Computed values

W(110)-(2×1)-O (θ = 1/2, 3-fold hollow sites), surface W atom (bonded to H, O and 10 W; 1.2 Å below the adsorbate-free surface's top heavy atom) beside the adsorbed product of the step H2S → SH* + H* (H2S dissociates at a bond to H), coverage 0.88 × 10¹⁴ cm⁻² by RPBE ΔSCF on r2SCAN+rVV10 geometries (remark: its lab check passed, but had no case like this; the product may have lower forms) → core-level W 4f7/2 binding energy (from the Fermi level, calibrated to one measured line) 31.55 eV, core-level W 4f7/2 binding-energy shift (relative to the substrate's own line) 0.15 eV